## AgCsO2 (No. 47)
GGA-PBEsol results
S-wave velocity of the polycrystalline material: 1.914 km/s
Debye characteristic temperature from elastic data: 238.5 K